{"compound": "cyclo[C(CH2CH3)(SiI2)CHCHCHCH] adsorbed on Ni/Si-terminated NiSi(010) (axes b < a < c)", "method": "rev-vdW-DF2", "remark": "some starts fell apart, so it may be short-lived", "shortest bond from adsorbate Si to surface Ni [Å]": 2.25, "shortest bond from adsorbate Si to surface Si [Å]": 2.81, "shortest bond from adsorbate I to surface Ni [Å]": 2.67, "shortest bond from adsorbate C to surface Ni [Å]": 2.19, "shortest bond from adsorbate C to surface Si [Å]": 1.94, "longest C-C bond length within the adsorbate [Å]": 1.57}
{"compound": "SiCl3/Ni(111)", "method": "rev-vdW-DF2", "shortest bond from adsorbate Si to surface Ni [Å]": 2.31, "shortest bond from adsorbate Cl to surface Ni [Å]": 2.38, "longest Cl-Si bond length within the adsorbate [Å]": 2.28}
{"compound": "Si2 adsorbed on Al/Ni-terminated NiAl(110)", "method": "rev-vdW-DF2", "shortest bond from adsorbate Si to surface Ni [Å]": 2.34, "shortest bond from adsorbate Si to surface Al [Å]": 2.70, "Si-Si bond length within the adsorbate [Å]": 2.47}
{"compound": "adsorbed SiF2I on the Ni-terminated (100) surface of δ-Ni2Si (axis convention b < a < c)", "method": "rev-vdW-DF2", "remark": "a bond is so stretched that an adsorbate may be little more than its pieces", "shortest bond from adsorbate Si to surface Ni [Å]": 2.17, "shortest bond from adsorbate I to surface Ni [Å]": 2.57, "F-Si bond length within the adsorbate [Å]": 1.60}